Computed values

When Bi4TeSe3S2 [Cm] is calculated with PET-MAD-S 1.6+D3(BJ) (machine-learned potential), the mean atomic volume is 28.6 Å³/atom.
When Sc9Bi3CN2 [P-3m1] is calculated with PET-OMat-S (machine-learned potential), the mean atomic volume is 18.6 Å³/atom.
We ran PET-OMat-S+D3(BJ) (machine-learned potential) on Sn2SSe3 [P-1] and found that its mean atomic volume is 25.0 Å³/atom.
We ran DFT (PBEsol) on CoNi2Au6Ga6 [R3] and found that its mean atomic volume is 16.3 Å³/atom.